Simulation summary

r2SCAN+rVV10 run on tetragonal LaAsOSe₂ in #129 finished: mean Bader charge (La) = 2.03 e, mean Bader charge (As) = 0.63 e, mean Bader charge (O) = -1.33 e, mean Bader charge (Se) = -0.66 e
r2SCAN shifted to the HSE06 gap run on SrHfO3 in Cmcm finished: refractive index at long wavelengths = 1.96, electronic permittivity = 3.83, refractive index at 589 nm = 1.99, birefringence at long wavelengths = 0.012, birefringence at 589 nm = 0.013, Abbe number = 44